Computed values

HSE06-D3//r2SCAN+rVV10 gives tris(N,N'-diisopropylformamidinato)indium adsorbed on α-cristobalite SiO2(101) with 4.9 single silanols per nm² (coverage 0.61 per nm², intact) (remark: the same calculation in r2SCAN+rVV10 missed its lab check) an energy of adsorption, negative when adsorption is favorable of -1.12 eV.
r2SCAN+rVV10 predicts that Ti(OMe)4 adsorbed on Si(100)-(2×1), with one OH and one H on each dimer, and every OH on the same side of the row (associative (non-dissociative) adsorption at 0.85 nm⁻²) (remark: not checked against measurements; counts from the monomer, though the vapour can be largely dimers; at best metastable, as a reacted form is lower in r2SCAN+rVV10) has an energy of adsorption, negative when adsorption is favorable of -1.06 eV.
HSE06-D3//r2SCAN+rVV10 predicts that AlMe3 adsorbed on hydroxylated monoclinic HfO2(001), with 7.6 bridging OH per nm² (associative (non-dissociative) adsorption at 0.95 nm⁻²) (remark: not checked against measurements; counts from the monomer, though the vapour can be largely dimers) has an energy of adsorption, negative when adsorption is favorable of -1.90 eV.
HSE06-D3//r2SCAN+rVV10 gives SiCl4 adsorbed on amorphous Al2O3 with 7.2 OH per nm² (coverage 0.90 per nm², intact) (remark: not checked against measurements; one small patch, and a learned potential made the glass; the surface is metastable, as it has a lower form; a bond of the surface opens) an energy of adsorption, negative when adsorption is favorable of -0.99 eV.
r2SCAN+rVV10//rev-vdW-DF2 gives BH3 adsorbed on Mo(110) already carrying 5.3 Cl adatoms per square nanometre (A = 1.12 nm²) (remark: the same calculation in rev-vdW-DF2 missed its lab check on clean surfaces) an E_ad (negative = bound) of -2.58 eV and a change in adsorbate binding energy from the clean surface (positive = weakened, negative = strengthened) of 0.60 eV.